Computed values

* zinc-blende InP (space group F-43m), B on In's site next to interstitial H, charge 0, spin 1/2, about C3v symmetry, nucleus: In with 4 P at 2.55 to 2.58 Å, 6.67 Å from the atom with the most spin, mean of 3 alike: PBEsol on HSE06 geometries (remark: this charge is never the stable one; the isotropic part lacks core polarization) indium-115 isotropic HFC constant 76.9 MHz, ¹¹⁵In anisotropic HF coupling A_aniso (A∥ = A_iso + 2A_aniso) 4.25 MHz